Calculated properties

SnPb3TeSSe2, isolated sheet; SCAN (remark: doubtful: it includes the strain energy of another functional's geometry); energy of mixing from SnPb3S2Se2 and SnPb3Te2Se2 as such sheets: -3.445 meV/atom